Computed values

Within r²SCAN+rVV10 shifted to the HSE06 gap, orthorhombic RbAuNpTe$_{3}$ (Cmcm) is found to have a computed onset above band gap of 0.48 eV, an onset of direct absorption at 10 per μm of 1.64 eV, a direct absorption at 589 nm of 18 per μm and an efficiency of an ideal solar cell 0.5 μm thick by direct absorption of 20.1 %.